First-principles data

We ran DFT-r2SCAN on YMgAu2Al2 (P-3m1) and found that its colour CIELAB (L*) is 72, its colour CIELAB (a*) is 10, its colour CIELAB (b*) is -5 and its colour CIELAB (C*) is 11. When Rh2CuAl4 (P4/mmm) is calculated with DFT-r2SCAN, the colour CIELAB (L*) is 79, the colour CIELAB (a*) is 15, the colour CIELAB (b*) is 26 and the colour CIELAB (C*) is 30. When Fe2AlGe (P4/mmm) is calculated with DFT-r2SCAN, the colour CIELAB (L*) is 73, the colour CIELAB (a*) is 4, the colour CIELAB (b*) is 3 and the colour CIELAB (C*) is 5. When LaCoZnGa2 (P4/mmm) is calculated with DFT-r2SCAN, the colour CIELAB (L*) is 75, the colour CIELAB (a*) is 2, the colour CIELAB (b*) is -1 and the colour CIELAB (C*) is 2. We ran DFT-r2SCAN on Sc2N (R-3m) and found that its colour CIELAB (L*) is 70, its colour CIELAB (a*) is 2, its colour CIELAB (b*) is 20 and its colour CIELAB (C*) is 20. We ran DFT-r2SCAN on LaNi3Rh2 (Cmmm) and found that its colour CIELAB (L*) is 85, its colour CIELAB (a*) is 0.00, its colour CIELAB (b*) is 5 and its colour CIELAB (C*) is 5. We ran DFT-r2SCAN on ScPdAu4 (C2/m) and found that its colour CIELAB (L*) is 77, its colour CIELAB (a*) is 0.00, its colour CIELAB (b*) is -1 and its colour CIELAB (C*) is 1. We ran DFT-r2SCAN on Zr3Ir2In3 (P-62m) and found that its colour CIELAB (L*) is 80, its colour CIELAB (a*) is -1, its colour CIELAB (b*) is 5 and its colour CIELAB (C*) is 5. When Ba2Ag3ZnSb4 (P-4m2) is calculated with r2SCAN+rVV10, the colour CIELAB (L*) is 72, the colour CIELAB (a*) is -1, the colour CIELAB (b*) is -8 and the colour CIELAB (C*) is 8. We ran DFT-r2SCAN on Ca3Cu2Ga4 (C2/m) and found that its colour CIELAB (L*) is 81, its colour CIELAB (a*) is 1, its colour CIELAB (b*) is 0.00 and its colour CIELAB (C*) is 1. We ran DFT-r2SCAN on Ca2Pt4Ga3Al (P-4m2) and found that its colour CIELAB (L*) is 86, its colour CIELAB (a*) is -3, its colour CIELAB (b*) is 11 and its colour CIELAB (C*) is 11. We ran DFT-r2SCAN on NbNi6In (P4/mmm) and found that its colour CIELAB (L*) is 83, its colour CIELAB (a*) is 3, its colour CIELAB (b*) is 2 and its colour CIELAB (C*) is 4.